DFT results

crystal & symmetry & method & result \\
\hline
Ti$_3$GeO$_8$ & Cmmm, #65 & r2SCAN meta-GGA & V/N 10.2 Å3/atom \\
Zn$_2$SiS$_4$ & I$\bar{4}$, #82 & HSE06 hybrid DFT & calculated direct gap E$_g$^dir 3.97 eV; ρ 3.34 g cm⁻³; decomposition energy (negative if stable) 42 meV atom⁻¹ \\
Pb$_3$WO$_6$ & C2/c, #15 & r2SCAN+rVV10 & bulk elastic modulus 30 GPa \\
Hf$_3$Rh & I$\bar{4}$2m, #121 & r2SCAN meta-GGA & ρ 13.28 g cm⁻³; decomposition energy (negative if stable) 37 meV atom⁻¹; E$_{coh}$ 6.58 eV/atom; D(E$_F$) 1.10 per eV per atom \\
ordered Sc$_{0.25}$Al$_{0.75}$N & Amm2, #38 & G₀W₀@r2SCAN, with spin-orbit coupling where it matters, averaged at 300 K, over all directions & direction-averaged hole mass from G0W0 4.49 mₑ \\
CaCu$_3$Ga$_2$ & Cmmm, #65 & r2SCAN meta-GGA & formation enthalpy -0.29 eV/atom \\
Fe$_3$Al$_2$B$_2$(061) surface & Cmmm, #65 & r2SCAN meta-GGA & γ$_{surf}$ 1.96 J/m² \\
BaIn4Te7 & Pmn21 & r2SCAN+rVV10 & shear modulus 5 GPa; Young's modulus E 14 GPa \\